Computed values

Ga₂ZnPt₂, (100)-cut slab, film thickness ~14 Å, plane indexed on the ordered lattice, Al replacing the outermost Ga atoms | HISS | calculated band gap: 0.00 eV
cubic Ni₃Sb₄O₆F₆ (I4̄3m, #217) | r2SCAN+rVV10 (remark: not the ground state) | largest spin moment on one atom: 1.760 μB
orthorhombic Sc₅As₂Se₂ (Cmce, #64), Lu_Sc defect (next to 4 As and 2 Se), on 1 of 20 sublattice sites | DFT-PBEsol | density of states within about 0.4 eV of the Fermi level: 0.725 states/eV per atom
orthorhombic Ga₅AuTi₆ (Immm, #71), W_Ti defect (next to 2 Au, 6 Ga and 4 Ti), on 1 of 18 sublattice sites | DFT-r2SCAN | lattice constant a: 3.965 Å | lattice constant b: 7.971 Å | lattice constant c: 11.83 Å | mean distance from the doped site to its 12 nearest neighbours: 2.796 Å | change in volume per atom: -0.338 %
tetragonal Ga₂PtZr₂ (P4/mbm, #127), vanadium at the Zr position, on 1 of 12 sublattice sites | DFT-r2SCAN (remark: doubtful) | net spin moment of the cell: 1.462 μB
HfTiNbSi6 (Imm2), (110) surface, 4.6 Å film | DFT-r2SCAN | surface energy: 1.49 J/m2
tetragonal ZnMgSe₂(110) (I4̄2d, #122), 8.2 Å thin film | DFT (LDA) | electron affinity: 4.00 eV
Zr2InAl (I4/mmm) | PET-OMat-S (machine-learned potential) | elastic constant C44: 83.10 GPa | Poisson's ratio (Hill average): 0.293 | longitudinal speed of sound in a polycrystal: 4.928 km/s | transverse speed of sound in a polycrystal: 2.666 km/s | elastic Debye temperature: 322.2 K
Mn₃VTe₈, neutral vanadium-on-Te antisite defect (next to 3 Mn) in a sheet, cell size N_atoms = 36 | DFT-r2SCAN (remark: doubtful: the moment doesn't fit the electron count, so bands are partly filled on this k-mesh) | net spin moment of the cell: 37.38 μB | largest spin moment on one atom: 3.887 μB
eulytine (bismuth orthosilicate), Rh_Si defect, on 1 of 6 sublattice sites | mBJ | net spin moment of the cell: 1 μB | largest spin moment on one atom: 0.613 μB
B2 InY (Pm3̄m, #221) | DFT-PBEsol | density of states within about 0.4 eV of the Fermi level: 0.577 states/eV per atom
ilmenite-type zinc metagermanate, Cr_Zn defect, on 1 of 8 sublattice sites | DFT-HSE06 (remark: doubtful: it includes the strain energy of another functional's geometry) | substitution energy: -0.19 eV